Simulation summary

When a free-standing 0.45 nm diameter [10-10] nanowire of TaSi2 [P6222] (9 atoms per repeat, as Ta3Si6) is calculated with r2SCAN (remark: partly reconstructed from the ideal cut), the mean relative bond-length change Δd/d0 on relaxing the ideal bulk-truncated structure is 3.2 % and the largest center-to-center distance between atoms across the nanowire is 3.5 Å.